Computed values

We ran DFT (PBEsol) on GaCuS2 (P4/mmm, tetragonal) (+2% axial strain in the [001] direction) and found that its mean transverse strain is -0.468 %.

We ran DFT (PBEsol) on Cu2O (R-3m, rhombohedral) (-1.2% axial strain in the [1-100] direction) and found that its mean transverse strain is 0.600 %.

When MgPbLi2P2O8 (P-3, trigonal) (-0.8% axial strain in the [11-20] direction) is calculated with DFT (PBE), the mean transverse strain is 0.232 %.

When Dion–Jacobson layered perovskite Nb2LaCsO7 (+0.75% axial strain in the [001] direction) is calculated with DFT (PBEsol), the mean transverse strain is -0.133 %.

When GaIn3Se4 (P3m1, trigonal) (-0.5% axial strain in the [1-100] direction) is calculated with PBE+D3(BJ), the mean transverse strain is 0.122 %.

We ran DFT (PBEsol) on LiVO2 (R-3m) (-1% uniaxial strain along [0001]) and found that its mean transverse strain is 0.207 %.

We ran DFT (PBEsol) on LiIO3 (P63) (+2% uniaxial strain along [0001]) and found that its mean transverse strain is -0.175 %.

When CoFeMn2 (P4/mmm, tetragonal) (-2% axial strain in the [001] direction) is calculated with DFT (PBEsol), the mean transverse strain is 0.750 %.

We ran DFT (r2SCAN) on hexagonal Mo5Si3 (-1% axial strain in the [0001] direction) and found that its mean transverse strain is 0.264 %.

We ran DFT (PBEsol) on Zr3CN2 (P-3m1) (+2.25% uniaxial strain along [1-100]) and found that its mean transverse strain is -0.524 %.

We ran rev-vdW-DF2 on W2S3Te (P3m1, trigonal) (+1% axial strain in the [1-100] direction) and found that its mean transverse strain is -0.183 %.

We ran DFT (PBEsol) on PbSb2O6-type SrSb2O6 (P-31m, trigonal) (-1% axial strain in the [0001] direction) and found that its mean transverse strain is 0.161 %.

When Mo2Ta2O11 (R-3m, rhombohedral) (+0.75% axial strain in the [11-20] direction) is calculated with PBE+D3(BJ), the mean transverse strain is -0.332 %.

When Sn2PbBaO6 (P4/mmm, tetragonal) (+0.5% axial strain in the [001] direction) is calculated with DFT (r2SCAN), the mean transverse strain is -0.121 %.

When Pd6GeSi2 (P-6, hexagonal) (-2.25% axial strain in the [0001] direction) is calculated with DFT (PBE), the mean transverse strain is 0.936 %.

When CuAu-ordered AlGaN2 (-1% axial strain in the [001] direction) is calculated with DFT (PBEsol), the mean transverse strain is 0.356 %.